| Compound | Symmetry | Case | Method | Remark | Result |
|---|---|---|---|---|---|
| HCOOH adsorbed on hydroxylated bixbyite In2O3(111), with 3.4 bridging OH per nm² | - | coverage 0.56 per nm², reacted: split into CHO2 (on In) and H (on O), 1 O-H bond opened | HSE06-D3//r2SCAN+rVV10 | not checked against measurements; other products may be lower | adsorption energy of the reacted state relative to the gas-phase molecule (negative if exothermic) -1.72 eV |
| Ti-O bond breaking by H2O, with assistance from NH3, in the water-solvated Ti(OH)3-OTi(OH)3 cluster model of TiO2 | - | 3 additional explicit water molecules, 1 M etchant, hydrolysis | r2SCAN-D4/SMD//B3LYP-D4 | this method missed its lab check; the change with temperature is unreliable; B3LYP-D4 and ωB97M-V disagree, so the saddle may be misplaced; the metal has fewer neighbors than in many solids, so may react far more easily than its film; the metal may hold too few waters; ωB97M-V's barriers on metals are below measured ones; forms with a further bridge, which can be much lower, were left out | log10 of the per-bond transition state theory rate in s⁻¹ at 80 °C in 1 M etchant 7.8 |
| Ti–N bond cleavage in TiF3-NHTi(OH)3 (a cluster model of an oxidized titanium nitride surface) by HF in aqueous solution | - | explicit solvation by 3 further H2O, 1 mol dm⁻³ etchant, mechanism in which the metal first coordinates the new ligand | PBE0-D3(BJ)/SMD//B3LYP-D4 | this method missed its lab check; includes the metal's uptake of water; the metal may hold too few waters; forms with a further bridge, which can be much lower, were left out | Gibbs energy change ΔG for forming the prereaction complex from the separated reactants at 25 °C -57.2 kJ/mol; ΔG‡(TS1) vs. separated reactants (Ti–F formation + H transfer, 25 °C) -34.5 kJ/mol; G_rel of the intermediate after coordination of a new non-water ligand to the metal and before bond cleavage (25 °C, reference: separated reactants) -93.5 kJ/mol; Gibbs free energy of TS2 (Ti–N bond cleavage) relative to the separated reactants at 25 °C -55.2 kJ/mol; ΔG_PC relative to isolated reactants (T = 25 °C) -143.6 kJ/mol |
| pseudomorphic Al0.25Ga0.75N on GaN(0001) | - | Ga atom (bonded to 3 N at 1.86 to 1.87 Å; 2.4 Å from the defect's centre; 6.0 Å into the GaN from the interface at the Ga face (0001) of GaN) at an N vacancy (charge +3; 6.2 Å into the GaN from the interface at the N face (000-1) of GaN) in a stack | HSE06 ΔSCF | atoms' shifts narrowly missed their lab check; one small model of the interface; the alloy is an ordered stand-in | ΔBE(Ga 2p) vs. the interior average of defect-free GaN 1.95 eV |
| amorphous InGaZnO4 of low density (4.75 g/cm³) | - | O atom (neighbours Zn at 1.90 Å (which has 2 O), Zn at 1.99 Å (4 O), In at 2.21 Å (6 O); 2.29 Å from the defect) at an O vacancy holding one H (charge 0; as H on metal; the missing O was bonded to 1 In and 3 Zn; nearest metals Zn at 1.8 Å, Zn at 1.9 Å, In at 2.1 Å, Zn at 2.3 Å and Zn at 3.4 Å) | HSE06 on r2SCAN geometries | a learned potential made the glass; this form is never the stable one in HSE06 | integrated s spin density within the atom's PAW sphere 0.006 electrons; α minus β p-electron population in the atom's PAW sphere 0.064 electrons |
| clean (10-10) surface of AlN | - | surface N atom (bonded to 3 Al, and to Ga of the adsorbate; 0.1 Å above the adsorbate-free surface's top heavy atom; one of 2 alike) beside reacted GaEt3 (split into C4H10Ga (on Al and N) and C2H5 (on Al)), surface coverage 1.08 nm⁻² | r2SCAN+rVV10 | other products may be lower | length of the shortest nitrogen–aluminum bond 1.83 angstrom; longest N–Al bond length 1.92 angstrom; d(N–Ga_ads) 2.06 angstrom |
| clean GaAs(001)-β2(2×4) | - | reaction H2O(g) → OH* + H* (dissociative adsorption; OH goes to the Ga atom and H to the As atom) at a threefold atom at the trench's edge and the dimer atom that it bears (bare Ga and bare As), 2.55 nm² cell | transition-state theory on r2SCAN+rVV10 | this method missed its lab check on barriers | log10 of the reaction rate per free site in s⁻¹ from the gas at 1 Torr and 400 °C 0.1; log10 of the reaction rate per free site in s⁻¹ from the gas at 1 Torr and 550 °C 0.6; log10 of the reaction rate per free site in s⁻¹ from the gas at 1 Torr and 700 °C 1.0; log10 of the rate constant in s⁻¹ from the adsorbed state at 400 °C 4.4; log10 of the rate constant in s⁻¹ from the adsorbed state at 550 °C 5.9; log10 of the rate constant in s⁻¹ from the adsorbed state at 700 °C 7.0 |
| hydroxylated β-Ga2O3(010), with 5.8 terminal OH and 5.8 bridging OH per nm², after adsorbing 2.9 HF per nm² | - | removal of one surface atom as H2O(g), 1.37 nm² cell | rev-vdW-DF2//r2SCAN+rVV10 | not checked against measurements; an upper bound; the starting surface has a lower form | energy required for removal at the least strongly held site found, any ligands being taken from the surface 0.86 eV |
| Ni(111) with no preadsorbed species | - | band of the Ni-O stretch of O bonded to Mo and Ni (2 modes per cell) at the reacting site after the step MoO2Cl2 → MoO2Cl* + Cl*, computational cell 0.8 nm² in area | rev-vdW-DF2 | such values missed their lab check in r2SCAN+rVV10; the product may have lower forms | mean harmonic wavenumber weighted by IR intensity 327 cm⁻¹ |
| 2H-phase MoS2 (P63/mmc) with 2.08% Sb-for-S substitution (dopant concentration 7.7×10²⁰ cm⁻³) | - | non-SOC calculation, bulk layered phase, ordered array of charge-neutral dopants, undoped lattice constants from r2SCAN+rVV10 | TASK on r2SCAN+rVV10 geometries | not checked against measurements | E_V(doped) − E_V(undoped) with the host cores aligned 0.087 eV; Bloch spectral weight of the VB edge 96 %; Sb-projected weight of the valence-band edge 2.5 %; ΔE_CBM (doped minus undoped, host cores aligned) -0.005 eV; CBM spectral weight 94 %; percentage contribution of antimony to the conduction band minimum (CBM) 0.5 % |
| amorphous Ta2O5 with a surface OH density of 4.7 nm⁻² | - | etch step *Ta + *OH + HCl(g) + H2O(g) → *Ta-Cl + H2O(g) + H2O(g) (HCl turning OH into H2O, with H2O as the proton's relay), before the step the site Ta has bonds to O of 1.90, 1.90, 1.90, 2.04, 2.09 and 2.10 Å, 1.27 nm² slab cell | RPBE//r2SCAN+rVV10 | not checked against measurements; a higher saddle may lie on the way; one patch of a glass that a learned potential made; the saddle covers only a later part of the step; the saddle covers only part of the step; the surface is metastable, as it has a lower form | reverse barrier height measured from the adsorbed product state -0.09 eV |
| Si32P4O74 model of phosphosilicate glass with one phosphorus atom per eight silicon atoms | - | reaction Si-O + CH3OH → Si-OCH3 + H-O of one molecule with one Si-O bond, at one 1.63 Å bond picked for a low transition state and for a low product, with the attacked Si bonded to 4 O, and the leaving O to 2 Si at an angle of 126° to the bond, at the transition state | r2SCAN+rVV10 | the glass is a bond-switching model | wavenumber of the imaginary mode with the remaining glass immobilised 762 cm⁻¹; Si···O separation of the attacked centre and the leaving atom 2.00 angstrom; r(Si_attacked–O_molecule) 1.75 angstrom; distance of the transferred hydrogen atom from the molecule's oxygen atom 1.18 angstrom; O(leaving)–H(transferred) distance 1.23 angstrom |
| GaN(0001), with OH on three in four of the top Ga atoms and H2O on the rest | - | etch step *Ga + *OH + HF(g) + NH3(g) → *Ga-F + H2O(g) + NH3(g) (HF turning OH into H2O, with NH3 as the proton's relay), 1.05 nm² cell | HSE06-D3(BJ)//r2SCAN+rVV10 | not checked against measurements; the polar slab has an unscreened field; the surface is metastable, as it has a lower form | E_coads of both molecules before reaction (negative if bound) -1.17 eV; ΔE (separated reactants → separated products) -0.25 eV; minimum ΔE_rxn over the sites sampled (separated reactants → separated products) -0.32 eV; ΔE_rxn (separated reactants → adsorbed products, before desorption) -1.13 eV; total desorption energy of both gaseous products 0.88 eV |
| bare monoclinic HfO2(-111) | - | surface O atom (bonded to H and 2 Hf; donating an H bond to S; 0.1 Å above the adsorbate-free surface's top heavy atom) beside reacted MeSH (split into CH3S (on Hf) and H (on O)), coverage 0.76 per nm² | r2SCAN+rVV10 | other products may be lower | r(O-H) 0.97 angstrom; length of the shortest oxygen–hafnium bond 2.13 angstrom; longest O–Hf bond length 2.17 angstrom; hydrogen-bond distance from the donated H to the S acceptor 2.45 angstrom |
| alpha-Al2O3 | R-3c, rhombohedral | cobalt dopant on an aluminum site, charge -1, spin 3/2, about C3 symmetry, nucleus: Al with 6 O at 1.81 to 1.99 Å, 3.18 Å from the atom with the most spin, mean of 3 alike | HSE06 hybrid DFT | the isotropic part lacks core polarization | ²⁷Al principal hyperfine constant A_ii (smallest in magnitude) -0.69 MHz; intermediate-magnitude principal component of A(²⁷Al) -0.85 MHz; largest-magnitude principal value of the ²⁷Al hyperfine tensor 1.00 MHz |
| bare TiN(100) | - | W atom (in F5W; bonded to 5 F, and to N of the surface) of the adsorbed product of the step WF6 → WF5* + F*, coverage 0.86 per nm² | RPBE ΔSCF on r2SCAN+rVV10 geometries | not checked against measurements; the program warned about the relaxation's electronic state; the product may have lower forms; about the mean of a spin-split line; less sure for a transition metal in a compound | W 4f7/2 BE shift from W with 6 bonded F neighbors in WF6 vapor (WF of the adsorbate-free surface added) -9.69 eV |